Calculated properties

## Tl4LaF7 (C2/m)
r²SCAN+rVV10 results
energy of exfoliation: 18.8 meV Å⁻²
exfoliation energy E_exf: 61 meV/atom
rigid-layer exfoliation energy: 40.9 meV Å⁻²

## gamma-Nb5Si3, (10-11) slab, terminated by a half-occupied layer of Nb, with Si beneath
r2SCAN results
vacuum work function: 3.88 eV